Computed values

A-type La2O3, germanium–germanium defect pair (Ge(La)–Ge(La)), charge 0, atom: Ge with 3 O at 1.91 to 2.07 Å, part of the defect / HSE06 ΔSCF on r²SCAN geometries (remark: such values missed their lab check) / Ge 2p core-level shift with respect to Ge_La in the +1 charge state -1.27 eV
hexagonal GeO2, oxygen divacancy (Va(O)–Va(O)), charge +2, atom: Ge with 2 O at 1.80 to 1.83 Å, 1.3 Å from the defect / PBEsol ΔSCF on r²SCAN geometries (remark: such values missed their lab check; an unsure alignment) / ΔE_B(Ge 2p) relative to the perfect crystal 0.14 eV
low quartz (SiO2), lithium–germanium defect pair (Li(i)–Ge(Si)), charge +1, atom: Ge with 4 O at 1.72 to 1.77 Å, part of the defect / PBEsol ΔSCF on r²SCAN geometries (remark: such values missed their lab check) / Ge 2p core-level shift with respect to Ge_Si in the 0 charge state 0.96 eV
diamond-cubic Ge, sulfur–bismuth defect pair (S(Ge)–Bi(Ge)), at the measured lattice, charge -1, atom: Ge with 1 S at 2.27 Å and 3 Ge at 2.42 to 2.49 Å, 2.3 Å from the defect / PBEsol ΔSCF on r²SCAN geometries (remark: such values missed their lab check; one k-point can split like atoms by about 0.3 eV) / ΔE_B(Ge 2p) relative to the perfect crystal 0.12 eV
cubic Y2O3 (space group Ia-3), Ge on Y's site next to Si on Y's site, charge +2, on the Y site with 6 O at 2.25 to 2.33 Å, atom: Ge with 4 O at 1.78 to 1.82 Å, part of the defect / PBEsol ΔSCF on r²SCAN geometries (remark: such values missed their lab check) / Ge 2p core-level shift with respect to Ge_Y in the +1 charge state 0.08 eV
Ge(001) with an overlayer of GeO2, Ge atom (bonded to 4 O at 1.75 to 1.78 Å; 4.8 Å into the amorphous GeO2 from the interface) in a stack / r²SCAN ΔSCF on HSE06 geometries (remark: atoms' shifts narrowly missed their lab check; one small model of the interface; a final state kept from drawing electrons into an empty level; includes this model's interface dipole) / Ge 2p binding energy shift relative to the average inside the Ge layer 2.51 eV
4H-SiC, nitrogen–germanium defect pair (N(C)–Ge(Si)), 4H polytype, charge +1, on the Si site with 4 C at 1.89 to 1.90 Å and the C site with 4 Si at 1.88 to 1.90 Å, atom: Ge with 3 C at 1.93 Å and 1 N at 2.03 Å, part of the defect / HSE06 ΔSCF on r²SCAN geometries (remark: such values missed their lab check) / Ge 2p core-level shift with respect to Ge_Si in the 0 charge state 1.04 eV
wurtzite AlN (space group P6_3mc), scandium–germanium defect pair (Sc(Al)–Ge(Al)), charge -1, atom: Ge with 3 N at 1.99 Å, part of the defect / HSE06 ΔSCF on r²SCAN geometries (remark: such values missed their lab check) / Ge 2p core-level shift with respect to Ge_Al in the +1 charge state -2.32 eV
pseudomorphic Si0.5Ge0.5 on Si(001), Ge atom (bonded to 1 Si at 2.40 Å and 2 Ge at 2.46 to 2.51 Å; 3.5 Å from the defect's centre; 3.2 Å into the Si0.5Ge0.5 from the interface) at a Ge vacancy (charge -2; 0.7 Å into the Si0.5Ge0.5 from the interface) in a stack / HSE06 ΔSCF (remark: atoms' shifts narrowly missed their lab check; one small model of the interface) / ΔE_B(Ge 2p) relative to the same atom in the defect-free system -0.95 eV